DFT results

## orthorhombic MoZr₃N₄ [Pmm2]
PBEsol results
phonon-limited resistivity at 300 K: 41.4 μΩ cm

## SrPt3Ga2 [P6/mmm]
PBEsol results
phonon-limited resistivity at 300 K: 10.1 μΩ cm

## orthorhombic In₂AgBaGe [Imm2]
r2SCAN results
remark: doubtful: it relaxed to a cell whose proportions differ from the given one's by over 8%
phonon-limited resistivity at 300 K: 41.1 μΩ cm

## trigonal Mo₂TaSiC₄ [P3m1]
PBEsol results
phonon-limited resistivity at 300 K: 43.5 μΩ cm

## orthorhombic AlGa₂PtLa [Imm2]
r2SCAN results
phonon-limited resistivity at 300 K: 27.6 μΩ cm

## hexagonal SnPd [P6₃/mmc]
PBEsol results
phonon-limited resistivity at 300 K: 10.6 μΩ cm

## monoclinic V₂TiCN₂ [Cm]
PBEsol results
phonon-limited resistivity at 300 K: 66.5 μΩ cm

## tetragonal Zn₂Pd₂Ca [I4/mmm]
PBEsol results
phonon-limited resistivity at 300 K: 10.0 μΩ cm